First-principles data

Calculations on CoFe (R-3m) (-1.5% uniaxial strain along [0001]) with GGA-PBEsol yield a magnetization M of 2.0 μ_B/atom. Experiment gives unstrained CoFe (phase not stated) a saturation moment per atom of 2.4 μB (293 K).

Calculations on hexagonal IK10N3 (P-6m2) ([0001] axis strained by +3.6%, remaining dimensions unchanged) with GGA-PBEsol yield a strain-induced change in total energy of 3.756 meV atom⁻¹ and a uniaxial stress σ (positive in tension) of 0.845 GPa.